formula & symmetry & case & method & electronic density of states near the Fermi level (within about 0.4 eV) [states/eV per atom] \\
\hline
In3AgAuPtY3 & P3, trigonal & neutral Y interstitial, simulation box of 27 atoms & hybrid DFT (HSE06) & 0.344 \\
InIrY2 & P4/mmm, tetragonal & - & DFT (r2SCAN) & 0.515 \\
AgCa5 & C2/m, monoclinic & neutral Ag monovacancy, simulation box of 36 atoms & hybrid DFT (HSE06) & 0.849 \\
Ir4MgSr2Ge3 & P-4m2, tetragonal & Zn incorporated on the Mg sublattice, site fraction 1/4 & DFT (r2SCAN) & 0.357 \\